Computed values

Calculations on anatase HfO2(001) (slab thickness = 5.2 Å) with HSE06@PBE yield an electron affinity χ of 1.72 eV. Experiment gives HfO2 (phase not stated) an electron affinity of 2.7 eV.